First-principles data

When hexagonal BaGeTeO$_{6}$ [P$\bar{6}$c2, hexagonal] is calculated with GW (G0W0 from HSE06), the calculated smallest direct gap is 6.556 eV.